adsorbate-free Si(100) with tilted dimers in a p(2×2) arrangement, band of the antisymmetric deformation of CH3 bonded to N (mixed with the bend of CH bonded to two C and Hf; 12 modes per cell) at the reacting site after the step HfCp(NMe2)3 → Hf(C5H5)(NMe2)2* + NMe2*, simulation cell of 1.2 nm²; rev-vdW-DF2 (remark: the product may have lower forms); intensity-weighted mean harmonic frequency: 1431 cm-1